TaRu (P4/mmm, no. 123) (+1% equibiaxial strain in (110)) was studied in DFT (PBEsol), where its mean density of states in a window of roughly ±0.2 eV centred on EF equals 0.986 states/eV per atom, its ⟨vF⟩ equals 5.014 10⁵ m/s, its E_strained − E_unstrained equals 2.586 meV per atom and its average in-plane stress (tensile positive) equals 2.986 GPa.

TiMoN (I-4m2, no. 119) (-1.6% equibiaxial strain in (001)) was studied in LAK, where its mean density of states in a window of roughly ±0.2 eV centred on EF equals 0.401 states/eV per atom.

Within DFT (r2SCAN), CrZr2N3 (I4/mmm) is found to have a mean density of states in a window of roughly ±0.2 eV centred on EF of 0.262 states/eV per atom, a spin polarization near the Fermi level of 2.94 % and a maximum local spin moment of 3.164 μB.

Sr2ZrRuO6 (I4/m) (+1.6% uniaxial strain along [001]) was studied in DFT (PBEsol), where its mean density of states in a window of roughly ±0.2 eV centred on EF equals 0.263 states/eV per atom, its spin polarization near the Fermi level equals -95.24 %, its maximum local spin moment equals 1.060 μB, its E_strained − E_unstrained equals 3.089 meV per atom and its σ_uniaxial (tensile > 0) equals 4.662 GPa.